First-principles data

1. monoclinic WMoO5 [C2/m], ordered, space group C2/m, 86% unlike pairs: GGA-PBEsol magnetic moment 0.14 μ_B/atom
2. cubic Co3CdN [Pm-3m]: revPBE magnetic moment 0.69 μ_B/atom